amorphous Ga2O3, Ga atom (bonded to 5 O; 3.83 Å from the defect) at an O vacancy holding one H (charge -1; as H on metal; the missing O was bonded to 3 Ga; nearest metals Ga at 1.6 Å, Ga at 1.6 Å, Ga at 2.1 Å, Ga at 3.3 Å and Ga at 3.4 Å); HSE06 on r2SCAN geometries (remark: such values missed their lab check; a learned potential made the glass; metals trap two of the electrons, and in HSE06 such forms are almost never as stable as charge +1); quadrupole coupling C_Q of ⁷¹Ga -15.7 MHz
a-InGaZnO4 (low density, 5.53 g/cc), Ga atom (bonded to 5 O; 2.61 Å from the defect) at interstitial H (charge +1; as a hydroxyl; nearest metals Zn at 2.4 Å, Ga at 2.6 Å, Ga at 2.6 Å, In at 3.1 Å and Zn at 3.2 Å); DFT (r2SCAN) (remark: such values missed their lab check; a learned potential made the glass); quadrupole coupling C_Q of ⁷¹Ga 16.8 MHz; field-gradient asymmetry η 0.80